DFT results

Calculations on SrCoCuZn (space group R3m) with MACE-MPA-0 (machine-learned potential) yield a volume of 20.8 Å³ per atom.